DFT results

1. α-cristobalite SiO2(101) with a single-silanol density of 4.9 nm⁻², band of the bend of OH bonded to Si (one mode per cell) at the reacting site after the step La-O-H* + Hf(NMe2)4 → La-O-Hf(NMe2)3* + HNMe2 (earlier: LaCp3 binds at O-H and loses Cp as CpH, then H2O replaces the grafted group's Cp with OH, releasing CpH (twice)), supercell cross-section 1.6 nm²: PBEsol (remark: not checked against measurements; another conformer than in r2SCAN+rVV10; other bonds also changed, which the equation doesn't show; the product may have lower forms) I_IR per cell (E ⊥ surface) 0.1 km/mol
2. free-standing (101) slab of polar orthorhombic (Pca21) Hf0.5Zr0.5O2 with 4 cation layers, polarization along the c axis, alternating Hf/Zr layers, OH⁻ added to the positive side and H⁺ to the negative side, 1 of each per 37 Å² surface cell: one-shot HSE06 on r2SCAN+rVV10 orbitals and geometries (remark: not checked against measurements; the bare film is only metastable) adsorption energy ΔE_ads of H2O on the bare slab, normalized per pair of surface charges added (negative if stabilizing) -2.473 eV
3. polar orthorhombic hafnium oxide (space group Pca2_1), Mg_Hf–V_O complex, charge +1, spin 1/2, on the O site with 3 Hf at a mean 2.10 Å, about C1 symmetry, nucleus: O with 4 Hf at 2.14 to 2.21 Å, 2.69 Å from the atom with the most spin: r2SCAN on HSE06 geometries (remark: this charge is never the stable one; the electron may be partly the host's own; in a test radical the isotropic part was over 25% off the all-electron value) ¹⁷O isotropic hyperfine coupling constant -4.35 MHz, uniaxial hyperfine constant b of the oxygen-17 nucleus (A∥ = a + 2b) -4.95 MHz
4. Si at the Σ3 (111)[1-10] STGB in bcc W, segregant areal density 1.44 nm^-2: PBEsol (remark: the same calculation in r2SCAN missed its lab check) ΔE_seg of the lowest-energy segregation site vs. the most stable bulk W site (negative = favourable) -1.40 eV
5. gallium nitride, Ca_Ga–V_N complex, ground-state structure at each charge state q: DD-r2SCAN (remark: not checked against measurements) Ω_rel at q = 0 6.7 Å3, formation energy sensitivity to equibiaxial tensile strain in the (001) plane for the defect with charge 0, ∂E_form/∂ε -173 meV/%, dE_f/dε for uniaxial stress ∥ [100] (ε > 0 in tension, q = 0, min. over orientations) -76 meV/%, highest slope of formation energy vs. tensile strain among defect orientations, uniaxial stress along [100], charge 0 -24 meV/%
6. product complex for the gas-phase ligand-exchange reaction HfI4 + Ga(CH3)3 → Hf(CH3)I3 + Ga(CH3)2I, 2S+1 = 1: ωB97X-D3(BJ) entropy with respect to the infinitely separated reactants (298 K, 1 bar) -159.6 J/(mol K), additional inter-reactant I–Ga bond distance 2.68 angstrom, order of the additional iodine-gallium bond between the two reacting species from Mayer analysis 0.54, Hirshfeld group charge Q of the atoms originating from the first reactant 0.04 e
7. exchange reaction WH2(CH3)4(g) + SiH4(g) → WH3(CH3)3(g) + SiH3CH3(g): ωB97X-D3(BJ) W–H internuclear separation for the new bond in the first-listed product 1.67 angstrom, Mayer's bond order for the new tungsten-hydrogen bond in the first-listed product 0.93, Hirshfeld stockholder charge on the first product's tungsten atom 0.49 e, d(Si–C) of the new bond in the second product 1.87 angstrom, Si–C Mayer bond order in the second product (new bond) 1.10, q_Hirshfeld(Si) in product 2 0.31 e
8. carbon (space group Fd-3m), Be_C–Mg_C complex, charge 0, spin 1, about C3v symmetry, nucleus: C with 4 C at 1.53 to 1.55 Å, 2.38 Å from the atom with the most spin, mean of 3 alike: r2SCAN on HSE06 geometries (remark: in a test radical the isotropic part was over 25% off the all-electron value) isotropic ¹³C hyperfine coupling constant 12.4 MHz, ¹³C anisotropic hyperfine parameter b (A∥ = a + 2b) 2.25 MHz
9. bare Ge(100), with buckled dimers (p(2×2)), C atom (in C6H14N; bonded to H, N and 2 C; one of 2 alike) of the adsorbed product of the step SiH3(NiPr2) → SiH3* + NiPr2*, coverage 0.78 per nm²: PBEsol ΔSCF on r2SCAN+rVV10 geometries (remark: not checked against measurements; the product may have lower forms) core-level C 1s binding-energy shift (relative to C bonded to H, N and 2 C in gaseous SiH3(NiPr2)) -1.10 eV
10. amorphous indium zinc oxide with an atomic In:Zn ratio of 1:2, O atom (neighbours In at 2.05 Å (which has 4 O), In at 2.20 Å (6 O), In at 2.45 Å (6 O), In at 2.49 Å (6 O); 2.19 Å from the defect) at an O vacancy (charge +2; the missing O was bonded to 2 In and 2 Zn; nearest metals In at 2.2 Å, Zn at 2.2 Å, In at 2.3 Å, Zn at 2.8 Å and Zn at 3.4 Å), broadened by 1 eV, energy scale aligned to the experimental peak of ZnO: r2SCAN with half a core hole (remark: not checked against measurements; a learned potential made the glass) oxygen K-edge photoabsorption cross section at peak 1 of 2 1.21 Mb, X-ray absorption cross-section σ at the 2nd of 2 O K-edge peaks 0.86 Mb
11. ordered PbZr0.5Ti0.5O3 (space group R3m), Ni_Zr, atoms exchanged with reservoirs of the pure elements: r2SCAN with HSE06 band edges (remark: not checked against measurements) energy of defect formation with the Fermi level at the gap centre 7.07 eV, stable charge state q at midgap E_F -2 e
12. zinc-blende GaP (space group F-43m), Mg on Ga's site next to O on P's site, charge -2, Cs symmetry, local vibrational mode: the 3rd highest of 4, mostly of atoms other than the defect's O and Mg, in a phonon gap: r²SCAN (remark: less sure, as it changed much with one k-point) kinetic energy fraction of the mode localized on a P neighbor at 2.63 Å from the defect Mg 0.31, modal KE fraction (nearby P, maximum of 3 values) 0.12, proportion of the vibrational mode's kinetic energy localised on the magnesium of the defect 0.08, squared amplitude of the normalised mass-weighted eigenvector on a nearby P atom (2nd largest value among 3 such atoms) 0.07, modal KE fraction (nearby P, 3rd highest value of 3) 0.07
13. the gas-phase insertion SnCl4 + SiHCl → Sn(SiHCl2)Cl3: PW6B95-D3(BJ)//ωB97X-D3(BJ) ΔH_r(T = 298 K) -237.0 kJ/mol
14. amorphous indium gallium oxide with an atomic In:Ga ratio of 1:2, O atom (bonded to 1 In and 2 Ga; 3.39 Å from the defect) at an O vacancy holding one H (charge +1; as H on metal; the missing O was bonded to 1 In and 3 Ga; nearest metals Ga at 1.9 Å, Ga at 1.9 Å, Ga at 2.4 Å, In at 2.7 Å and Ga at 3.2 Å): r²SCAN (remark: such values missed their lab check; a learned potential made the glass) ¹⁷O quadrupolar coupling constant C_Q 5.66 MHz, electric field gradient asymmetry parameter 0.22
15. theta-alumina (space group C2/m), Mg_Al–N_O complex, ground-state structure at each charge state q: HSE06 (remark: the pair may not be bound; not checked against measurements) acceptor ionization energy (0/-) 1.93 eV, pressure coefficient of ε(0/-1) − E_V -3 meV/GPa, d(E_C − E_T)/dp, 0/-1 level 48 meV/GPa
16. bare WC(0001), ending in W, ordered monolayer of the phosphonic acid C8H19O3P (R-PO(OH)2 → RPO3H* + ½ H2, R = octyl), 3.42 molecules per nm², 1 per cell: optB88-vdW on rev-vdW-DF2 geometries (remark: this kind of calculation missed its lab check; such changes were mostly too negative; noisy by about 0.05 eV) overlayer-induced change in work function ΔW -2.51 eV